NaLa2CuS4 [Cmcm]
functional: r2SCAN+rVV10
formation energy: -1.86 eV per atom

Ca6IrZn [Amm2]
functional: r²SCAN
formation energy: -0.22 eV per atom

La3As2Te [Immm]
functional: r2SCAN+rVV10
formation energy: -1.88 eV per atom

Rb3Y(BO3)2 [P-3m1]
functional: r²SCAN
formation energy: -2.65 eV per atom